We ran WC on Zr₅SnGe₂ (space group Fmmm, no. 69) and found that its mean density of states in a window of roughly ±0.4 eV centred on EF is 0.984 states/eV per atom.
When Ir substituting for Ru in RuNi3Al4 (space group Cmmm) (1 in 4) is calculated with HSE06, the mean density of states in a window of roughly ±0.4 eV centred on EF is 0.286 states/eV per atom.
When a neutral Cu interstitial in Y6VO12 (space group R-3) (38-atom cell, from the pure elements) is calculated with PBEsol, the E_form is -0.9 eV.
We ran HSE12 on SrPdAg (space group Imma, no. 74) and found that its volume per atom is 22 Å³/atom.
We ran PBEsol on U₃Fe₂PtGa₃ (space group P6̄, no. 174) (remark: doubtful) and found that its density is 13.68 g cm⁻³, its mean NN distance is 2.595 Å, its lattice parameter a is 6.560 Å, its unit cell dimension c is 4.007 Å, its average distance between Pt and its 9 nearest neighbours is 2.810 Å and its average distance between Fe and its 9 nearest neighbours is 2.627 Å.
We ran PBEsol on a neutral Mn vacancy in Ca2MnRh3 (space group R-3m) (36-atom cell, from the pure elements) and found that its E_form is 1.3 eV.
When a neutral F monovacancy (V_{F}) (8-fold site) in CsLaPbF₆ (space group P3, no. 143) (calculated in a cell of 27 atoms) is calculated with LDA, the calculated largest eigenvalue gap in the neighborhood of the Fermi level is 3.453 eV and the calculated HOMO-LUMO gap is 0.343 eV.
When Ca5Ir3S12 (space group P-62m) is calculated with optB88-vdW, the mean density of states in a window of roughly ±0.4 eV centred on EF is 0.614 states/eV per atom.
We ran PBEsol on the (11-20) surface of Zn5Se3Te2 (space group R3m) (6.2 Å film) and found that its IP is 5.5 eV.
When a neutral Ag vacancy (site 2 of 3) in Mg4Ag3In (space group P4/mmm) (64-atom cell) is calculated with PBEsol, the mean density of states in a window of roughly ±0.4 eV centred on EF is 0.283 states/eV per atom.
When the BaSrCdAs₂ (100) surface (space group Cmc2₁, no. 36) (4.5 Å thick) is calculated with PET-OMat-S (machine-learned potential), the surface energy per unit area is 0.6 J m⁻².
We ran PBEsol on Ge substituting for Bi in MnBi2S4 (space group I41/amd) (1 in 8) and found that its lattice parameter a is 7.789 Å, its unit cell dimension c is 10.97 Å, its average nearest-neighbor distance at the 6-coordinate dopant site is 2.599 Å and its change in average atomic volume is -2.957 %.
When the YScCu₂ (110) surface (space group P4/mmm, no. 123) (9.4 Å thick) is calculated with r2SCAN+SOC (remark: doubtful), the mean density of states in a window of roughly ±0.2 eV centred on EF is 0.948 states/eV per atom.
When the BaZn₂Sb₂ (112̄0) surface (space group P3̄m1, no. 164) (9.1 Å thick) is calculated with PBEsol, the surface energy per unit area is 0.4 J m⁻².
We ran LDA on the BaPdO₃ (101̄0) surface (space group P6₃mc, no. 186) (4.9 Å thick) and found that its IP is 3.3 eV.
When O at the P position (O_{P}) (site 1 of 3) in AlB₄P₃As₂ (space group R3m, no. 160) (on 1 of 12 sublattice sites) is calculated with r2SCAN+D3(BJ), the substitution energy is -0.1 eV.
Measurements on undoped Gd2O3 (Ia-3) find a band gap of 5.6 eV. When N at the O position (N_{O}) (6-fold site) in hexagonal gadolinium(III) oxide (on 1 of 18 sublattice sites) is calculated with HISS (remark: doubtful), the calculated largest eigenvalue gap in the neighborhood of the Fermi level is 3.149 eV.
We ran HSE06 on Mg2NF (space group I41/amd) and found that its calculated largest eigenvalue gap in the neighborhood of the Fermi level is 3.619 eV and its calculated HOMO-LUMO gap is 3.619 eV.
When a neutral O monovacancy (V_{O}) in MgB₂GeO₆ (space group R3̄, no. 148) (calculated in a cell of 40 atoms) is calculated with DSH, the calculated largest eigenvalue gap in the neighborhood of the Fermi level is 6.869 eV and the calculated HOMO-LUMO gap is 6.869 eV.
When Ba₃La₃AsP₂Se₃ (space group Cm, no. 8) is calculated with PBEsol, the longitudinal sound speed in the polycrystalline material is 4.231 km/s, the polycrystalline transverse sound velocity is 2.417 km/s and the elastic Debye temperature θD is 254.4 K.
We ran HSE06 on a neutral Ge monovacancy (V_{Ge}) (site 1 of 4) in ordered Sn₀.₅Ge₀.₅Se (space group Cm, no. 8) (calculated in a cell of 48 atoms) and found that its calculated largest eigenvalue gap in the neighborhood of the Fermi level is 0.211 eV and its calculated HOMO-LUMO gap is 0.000 eV.
We ran HSE06 on neutral O in an interstitial position (Oᵢ) in CaZn₄Ge₃ (space group P4/mmm, no. 123) (32-atom cell, chemical potentials of the pure elements) (remark: doubtful: it includes the strain energy of another functional's geometry) and found that its E_form is 0.0 eV.
When In₂GaAs₂Sb (space group Pm, no. 6) is calculated with PBEsol, the bulk modulus K is 54 GPa.
When Sc6Ga2N (space group Fm-3m) is calculated with PBEsol, the mean density of states in a window of roughly ±0.4 eV centred on EF is 0.833 states/eV per atom.
We ran vdW-DF-cx on the Hf₂FePtSb₂ (110) surface (space group I4̄2d, no. 122) (6.6 Å thick) and found that its calculated energy band gap is 0.0 eV.
When the Ta₈Cr (110) surface (space group I4/mmm, no. 139) (20.6 Å thick) is calculated with r²SCAN, the surface energy per unit area is 2.5 J m⁻².
We ran HSE12s on a neutral La monovacancy (V_{La}) (site 2 of 3) in La₄Sb₃O₄ (space group C2, no. 5) (calculated in a cell of 33 atoms) and found that its mean density of states in a window of roughly ±0.4 eV centred on EF is 0.235 states/eV per atom.
We ran PET-OMat-S (machine-learned potential) on the rutile molybdenum(IV) oxide (110) surface (space group P4₂/mnm, no. 136) (13.1 Å thick) and found that its surface energy per unit area is 1.2 J m⁻².
When Au₄Ag₂CdSn₂ (space group Cm, no. 8) is calculated with BEEF-vdW, the mean density of states in a window of roughly ±0.4 eV centred on EF is 0.331 states/eV per atom.
When Cd at the In position (Cd_{In}) (site 2 of 3) in Pt₃In₂ (space group P6₃/mmc, no. 194) (on 1 of 16 sublattice sites) is calculated with MVS, the mean density of states in a window of roughly ±0.4 eV centred on EF is 0.241 states/eV per atom.
We ran PBEsol on Ti₃AlO (space group Cmcm, no. 63) and found that its E_f is -1.3 eV per atom.
We ran PBEsol on RuRhAl4 (space group Cmmm) (remark: doubtful: it relaxed to a cell whose proportions differ from the given one's by over 8%) and found that its mean density of states in a window of roughly ±0.4 eV centred on EF is 0.426 states/eV per atom and its ΔE_mix vs. I4/mmm RuAl₂ and I4/mmm RhAl₂ is 29.22 meV atom⁻¹.